Formula & Space group & System & Theory & Remark & Result \\
\hline
α-Al2O3(0001) bearing 15.3 bridging OH per nm² (hydroxylated) & - & reaction O-H* + O-Ta(NtBu)(NEt2)2* → (O)2Ta(NtBu)(NEt2)* + HNEt2 (later ligand exchange; following O-H* + Ta(NtBu)(NEt2)3 → O-Ta(NtBu)(NEt2)2* + HNEt2; the grafted Ta is bonded to one O and two OH of the surface), cell area 1.37 nm² & RPBE//r2SCAN+rVV10 & not checked against measurements & energy of reaction including desorption of the gaseous product 0.07 eV; E_rxn to the separated products, at the best site found -1.22 eV; energy change to the adsorbed products, before desorption 0.04 eV; energy of desorption of the volatile reaction product 0.03 eV \\
SiMe3(NHSiMe3) adsorbed on GaN(0001), with OH on three in four of the top Ga atoms and H2O on the rest & - & molecularly adsorbed at 0.95 per nm² & r2SCAN+rVV10 & the slab has an unscreened polarization field; the surface is metastable, as it has a lower form & minimum H-bond length, adsorbate N-H···O (H···acceptor distance) 2.25 Å \\
m-HfO2 & - & Ba replacing Hf adjacent to F at an interstitial site, charge 0, spin 1/2, about C1 symmetry, nucleus: O with 1 O at 1.45 Å, 2 Hf at 2.09 to 2.77 Å and 1 Ba at 2.70 Å, part of the defect, 4.78 Å from the atom with the most spin & r2SCAN on HSE06 geometries & a lower, rearranged state exists; in a test radical the isotropic part was over 25% off the all-electron value & isotropic part of the ¹⁷O hyperfine tensor -1.37 MHz; electron–nuclear dipolar coupling constant T for ¹⁷O (A∥ = A_iso + 2T) -1.59 MHz \\
β-Ga2O3 & - & P replacing O, O sublattice position coordinated by 3 Ga atoms, mean separation 1.87 Å, total spin magnetization 1 μB (charge state +2), 0 μB (charge state +1), metastable state of the +2 defect & HISS & one charge is never the lowest (negative U); such values missed their lab check & Franck–Condon relaxation energy in charge state +2 after a vertical transition from charge state +1 1.14 eV; Huang–Rhys factor on the q = +2 potential energy surface, starting from the q = +1 structure 30; effective phonon energy ħΩ in charge state +2, along the +2/+1 configuration coordinate 32 meV; Franck–Condon relaxation energy in charge state +1 after a vertical transition from charge state +2 1.35 eV; Huang–Rhys factor on the q = +1 potential energy surface, starting from the q = +2 structure 33; effective phonon energy ħΩ in charge state +1, along the +2/+1 configuration coordinate 36 meV \\
hydroxylated α-cristobalite SiO2(101) (single silanols, 4.9 OH/nm²) & - & C atom (in C4H13N2Zr; bonded to 3 H and N; C-N 1.44 Å) of the adsorbed product of the step O-Zr(NMe2)3* → O-ZrH(NMe2)2* + MeN=CH2 (earlier: Zr(NMe2)4 binds at O-H and loses NMe2 as HNMe2), adsorbate coverage of 0.61 per nm² & PBEsol ΔSCF on r2SCAN+rVV10 geometries & not checked against measurements; the product may have lower forms & C 1s chemical shift relative to C bonded to 3 H and N in gaseous tetrakis(dimethylamido)zirconium, averaged over 8 such atoms 0.54 eV \\
SiH2I2 adsorbed on Ru/Si-terminated CsCl-type RuSi(110) precovered with 3.1 PF3 per nm² & - & supercell area of 0.97 nm² & rev-vdW-DF2 & it may split as it lands & nearest surface Ru distance from adsorbate Si 2.40 Å; nearest surface Ru distance from adsorbate H 1.65 Å; nearest surface Ru distance from adsorbate I 2.77 Å; largest I-Si bond length inside the adsorbate 2.61 Å; largest Si-H bond length inside the adsorbate 1.90 Å \\
SiCH3 adsorbed on the Si/Ti termination of Ti5Si3(0001) & - & - & rev-vdW-DF2 & the program warned about an electronic state & nearest surface Ti distance from adsorbate C 2.62 Å; nearest surface Ti distance from adsorbate H 2.14 Å; nearest surface Ti distance from adsorbate Si 2.38 Å; nearest-neighbour distance from adsorbate Si to surface Si 2.63 Å; largest C-H bond length inside the adsorbate 1.13 Å; r(C–Si) within the adsorbate 1.91 Å \\
the reaction Co(Cp)* → Co(cyclo[CCHCHCHCH])* + H* on Co(0001) & - & - & harmonic transition-state theory on optB88-vdW//rev-vdW-DF2 & the same calculation in rev-vdW-DF2 missed its lab check on barriers; an adsorbate's ring lies on the surface, and has nearly left its metal & log₁₀(k_−1/s⁻¹), reverse step, per site with θ = 1 for each reacting adsorbate, T = 300 °C 6.0 \\
N2H4* → NH2NH* + H* on Ru(0001) with 3.1 nm⁻² of preadsorbed N,N'-dimethylacetamidinate & - & 1.59 nm² cell, Me-amd: N,N'-dimethylacetamidinate & rev-vdW-DF2 & this method missed its lab check on clean surfaces' barriers; any barrier to entering the layer is left out & transition-state energy referenced to the vapor-phase reactant 0.08 eV \\
hydroxylated SnO2(110) surface of rutile carrying 4.7 terminal plus 4.7 bridging OH per nm² & - & surface O atom (bonded to H and Sn, and to Ga of the adsorbate; donating an H bond to O; 0.1 Å above the adsorbate-free surface's top heavy atom) beside the adsorbed product of the step O-GaEt2* + H2O → O-GaEt(OH)* + C2H6 (earlier: GaEt3 binds at O-H and loses Et as C2H6), adsorbate coverage of 0.78 per nm² & PBEsol ΔSCF on r2SCAN+rVV10 geometries & its lab check passed, but had no case like this; the product may have lower forms & O 1s binding energy (referenced to the vacuum level of the adsorbate-free surface, calibrated to one measured line) 537.32 eV; binding energy offset of the oxygen 1s photoemission peak from the substrate's own peak 1.38 eV \\
CH3C(O)CHC(CH2)O* → CH3C(O)CHCCH2* + O* on Si-terminated IrSi(011) (b < a < c) with 15.3 Si nm⁻² preadsorbed & - & supercell area of 1.57 nm² & harmonic transition-state theory on optB88-vdW//rev-vdW-DF2 & the same calculation in rev-vdW-DF2 missed its lab check on clean surfaces' barriers; the surface itself rearranges; the barrier may be too high, as the path starts above the reactants' lowest state; the layer is metastable & log₁₀(k_−1/s⁻¹), reverse step, per site with θ = 1 for each reacting adsorbate, T = 300 °C -6.0 \\
clean Mo(110) & - & surface Mo atom (bonded to 10 Mo, and to 2 O and Ru of the adsorbate; level with the adsorbate-free surface's top heavy atom) beside intact adsorbed Ru(acac)3, adsorbate coverage of 0.65 per nm² & PBEsol ΔSCF on r2SCAN+rVV10 geometries & its lab check passed, but had no case like this; partly dissociated, with a bond stretched by over 18%; at best metastable, as a reacted form is lower & BE(Mo 3d5/2) relative to the Fermi edge with single-line experimental calibration 228.10 eV; binding energy offset of the molybdenum 3d5/2 photoemission peak from the substrate's own peak 0.21 eV \\
diffusion of the pair of substitutional Al and a vacancy on Ta sites along the (11-22) twin boundary in WC-type TaN & - & - & RPBE & not checked against measurements & migration activation energy E_a,m parallel to [1-100] 2.51 eV; migration activation energy E_a,m parallel to [11-2-3] 2.51 eV \\
a-HfO2 on monolayer WSe2 & - & O atom (bonded to 4 Hf at 2.05 to 2.76 Å; 4.0 Å from the defect's centre; 3.9 Å into the amorphous HfO2 from the other interface) at interstitial H (charge -1; 6.6 Å into the amorphous HfO2 from the interface) in a stack & r2SCAN ΔSCF on HSE06+D3(BJ) geometries & atoms' shifts narrowly missed their lab check; one small model of the interface; includes a wider rearrangement of the stack & O 1s binding energy shift relative to the average inside the defect-free amorphous HfO2 -0.57 eV \\
ZrCl4* + AlI3* → AlClI3* + ZrCl3* on the Al-terminated D023 ZrAl3(110) surface & - & - & rev-vdW-DF2 & this method puts whole depositions too far uphill & reaction energy with each species adsorbed separately 1.58 eV \\
hexagonal La2O3 & P-3m1 & vanadium replacing La, total magnetic moment 1 μB for q = +1 and 2 μB for q = 0 & HISS + one-dimensional multiphonon theory with HSE06 coupling & other routes probably dominate; depends on where the coupling is taken; such values missed their lab check badly, and real capture can be far faster & direct nonradiative multiphonon electron capture cross section at T = 300 K, initial charge state +1 2.1e-16 cm² \\
trigonal NbLiO3 & - & Sc replacing Li & DFT (r2SCAN) & - & Q_Bader(Sc), q = +2 2.11 e \\
Al2Se2Te monolayer, α-In2Se3 structure, selenium-aluminum-selenium-aluminum-tellurium from the bottom & - & AbCaB (6-fold/6-fold, centred middle anion) vs. polar phase with 4-fold metal at bottom, variable cell & DFT-PBEsol & not checked against measurements; the gap closes away from the polar form, so it's sensitive to the k-mesh & energy relative to the polar phase 148.79 meV per 5-atom cell \\
gaseous CoF(iPr-amd) & - & name: (N,N'-diisopropylacetamidinato)fluorocobalt & binary-encounter-Bethe (BEB) theory on G0W0 levels//ωB97X-D3(BJ) & not checked against measurements & total electron-impact ionization cross section at 10 eV 0.337 Å²; total electron-impact ionization cross section at 12 eV 0.941 Å²; total electron-impact ionization cross section at 15 eV 3.38 Å²; total electron-impact ionization cross section at 20 eV 9.55 Å²; total electron-impact ionization cross section at 30 eV 19.1 Å²; total electron-impact ionization cross section at 50 eV 27.7 Å² \\
interstitial oxygen in amorphous indium zinc oxide (In:Zn = 5:1) & - & at a site where it rests at charge 0 as a peroxide ion, with O bonded to Zn at 1.98 Å, Zn at 2.05 Å, In at 2.22 Å, and O bonded to Zn at 2.01 Å, In at 2.42 Å, In at 2.44 Å, Fermi level at the conduction band minimum, against ½O2 & HSE06 (relaxed in HSE06) & a learned potential made the glass; not checked against measurements, and a related check on crystals missed; one site in one model; includes a lasting rearrangement of the glass & formation energy in charge state -2 -0.35 eV \\
InP & - & N replacing P adjacent to a vacant In site, charge -2, spin 1/2, about Cs symmetry, nucleus: P with 3 In at 2.55 to 2.56 Å, with the most spin & DD-PBE0 on HSE06 geometries & - & integrated spin magnetization in the atom's Voronoi volume 0.698 electrons \\
Si & - & substitutional Au atom adjacent to Cr at an interstitial site, charge -1, spin 2, about Cs symmetry, nucleus: Au with 4 Si at 2.32 to 2.48 Å and 1 Cr at 2.59 Å, part of the defect, 2.59 Å from the atom with the most spin & hybrid DFT (HSE06) & sensitive to the k-mesh & integrated spin magnetization in the atom's Voronoi volume -0.101 electrons; site-projected net spin of s character (PAW sphere) 0.003 electrons; integrated p spin density inside the atomic PAW sphere -0.058 electrons; integrated d spin density inside the atomic PAW sphere -0.015 electrons \\
amorphous InGaZnO_x (In/Ga/Zn molar ratio 3/2/1) & - & O atom (neighbours In at 2.09 Å (which has 5 O), In at 2.17 Å (6 O), In at 2.28 Å (6 O), In at 2.42 Å (6 O)), defect-free, melt-quenched sample 1, broadened by 1 eV, energy scale aligned to the experimental peak of ZnO & r2SCAN with a full core hole & not checked against measurements; a learned potential made the glass & O K-edge XANES peak height (absolute cross section, peak 1 of 3) 1.12 Mb; X-ray absorption cross-section σ at the 2nd of 3 O K-edge peaks 0.90 Mb; absolute height of the 3rd of 3 oxygen K-edge absorption peaks 0.37 Mb \\
the reaction Hf(cyclo[CCHCHCHCH])(NH)Cl* → Hf(cyclo[CCHCHCHCH])(NH)* + Cl* on Hf/N-terminated HfN(100) & - & - & harmonic transition-state theory on r2SCAN+rVV10//rev-vdW-DF2 & the same calculation in rev-vdW-DF2 missed its lab check on barriers & log10 of the forward rate coefficient in s⁻¹ at 200 °C 3.8; log10 of the forward rate coefficient in s⁻¹ at 300 °C 5.4; log10 of the forward rate coefficient in s⁻¹ at 400 °C 6.5; log₁₀(k_−1/s⁻¹), reverse step, per site with θ = 1 for each reacting adsorbate, T = 300 °C 8.7 \\
single Mo adatom on monolayer h-BN under 3% of biaxial tension & - & - & DFT-PBEsol & the same calculation in r2SCAN+rVV10 missed its lab check on metal adatoms; a closer site of lower spin may have been missed & adsorption energy relative to the free atom (negative = bound) -0.204 eV \\
substitutional Sb at the Si dangling-bond site (three N neighbours) near the interface between Si3N4 and the polar faces of GaN & - & 1.0 Å into amorphous Si3N4 from interface 2 (N face, (000-1), of GaN) & DFT (r2SCAN) & one site in one model; shallow levels aren't counted & stable charge state q for E_F anywhere in the GaN band gap 0.00 e \\
reaction SiCH3* + H* → CH4* + Si* on Ni/Si-terminated NiSi(010) (axes b < a < c) & - & - & harmonic transition-state theory on r2SCAN+rVV10//rev-vdW-DF2 & the same calculation in rev-vdW-DF2 missed its lab check on barriers & log10 of the site-normalized forward rate constant in s⁻¹ at unit coverages, 200 °C -9.4; log10 of the site-normalized forward rate constant in s⁻¹ at unit coverages, 300 °C -5.5; log10 of the site-normalized forward rate constant in s⁻¹ at unit coverages, 400 °C -2.7; log₁₀(k_−1/s⁻¹), reverse step, per site with θ = 1 for each reacting adsorbate, T = 300 °C -0.9 \\
protonolysis reaction BCl2OH(g) + H2O(g) → BCl(OH)2(g) + HCl(g) & - & - & ωB97M-V//ωB97X-D3(BJ) & - & ratio of the Eckart tunneling-corrected to the uncorrected rate constant for the highest TS at 100 °C 1.6; ratio of the Eckart tunneling-corrected to the uncorrected rate constant for the highest TS at 200 °C 1.4; ratio of the Eckart tunneling-corrected to the uncorrected rate constant for the highest TS at 300 °C 1.2; ratio of the Eckart tunneling-corrected to the uncorrected rate constant for the highest TS at 400 °C 1.2 \\
substitutional N at the O site with added H near the interface between amorphous Al2O3 and bixbyite In2O3(001) & - & in bixbyite In2O3, 7.2 Å from interface 1 & HISS & one site in one model; the passivant doesn't stay bonded at the defect; a nearby site is lower; a lower state of another sort isn't counted; includes a wider rearrangement of the stack; an unsure charge correction; its depth differs with its charge; the same calculation in HSE06 missed its lab check & +6/+5 transition level above the VBM of bixbyite In2O3 0.94 eV \\
gas-phase dissociative electron attachment e⁻ + LaCl2(OEt) → LaCl2⁻ + OEt & - & - & B2GP-PLYP-D3(BJ)//ωB97X-D3(BJ) & not checked against measurements; a structure keeps a stray imaginary mode & thermodynamic energy threshold E_thr at 0 K 3.69 eV \\
tetragonal Ti2N & P4_2/mnm & Ar at a vacancy trap on the Ti sublattice, Ar with 4 N and 5 Ti neighbors, including vacancy formation, chemical potentials from gaseous Ar and pure Ti & DFT (r2SCAN) & not checked against measurements & solution energy without ZPE correction 8.21 eV; ZPE-corrected solution energy 8.25 eV \\
the aqueous cleavage of the Ga-As bond of GaCl2(H2O)-AsH2 (a cluster model of GaAs) by HBr & - & 3 further explicit waters, etchant at 1 mol/L, its parts already together, a path on which the metal first binds the new group & ωB97M-V/SMD//B3LYP-D4 & this method missed its lab check; includes the metal's uptake of water; the metal may hold too few waters & electronic energy of the first transition state relative to the separated reactants (Ga-Br forms, Ga-O breaks and H transfer) -7.3 kJ/mol; E_el(INT1, bond intact, new non-water group on the metal) − E_el(separated reactants) -61.2 kJ mol⁻¹; electronic energy of the second transition state (hydrogen transfer) with respect to the isolated reactants -6.9 kJ mol⁻¹ \\